DFT results

According to r2SCAN meta-GGA, Nb3V2Ge (space group C2) has a crystallographic density Dx of 7.89 g/cc, a decomposition energy (negative if stable) of 39 meV/atom, a crystal binding energy relative to isolated atoms of 5.67 eV per atom and a Fermi-level density of states of 1.01 per eV per atom.
At the r²SCAN+rVV10 level, Cu2O(SeO3) (copper oxoselenite) (space group P-1) shows a crystallographic density Dx of 4.99 g/cc and a crystal binding energy relative to isolated atoms of 3.99 eV per atom.
At the HSE06 hybrid DFT level, Cs6CdGe8 (space group Fmm2) shows a V/N of 38.6 Å^3/atom.
According to r²SCAN+U, with HSE06's ε∞, GeVO4 (space group Cmmm) has a static dielectric constant κ of 44.2.
At the r2SCAN meta-GGA level, ordered NbMn2Sn0.75Ge0.25 (space group Pm-3m) shows a bulk modulus K of 117 GPa.
At the r2SCAN meta-GGA level, ZnAl2SiO6 (space group P21/c) shows a formation energy per atom of -2.86 eV per atom.
At the HSE06 hybrid DFT level, Sr3La3Al3Ti2ReO18 (space group Cm) shows a net spin moment of 0.00 Bohr magnetons per atom.
At the r2SCAN meta-GGA level, Sr2TeO5 (space group C2/c) shows a formation energy per atom of -2.33 eV per atom.
According to r2SCAN meta-GGA, AlBN2 (space group P21/c) has a calculated band gap Eg of 3.94 eV.
According to r2SCAN meta-GGA, TiNb4S8 (space group P63/mmc) has a net spin moment of 0.01 Bohr magnetons per atom.
At the r2SCAN meta-GGA level, TaMnSi2 (space group P21) shows a formation energy per atom of -0.28 eV per atom.
According to r2SCAN meta-GGA, MgTeO3 (magnesium tellurite) (space group R-3) has a V/N of 15.5 Å^3/atom.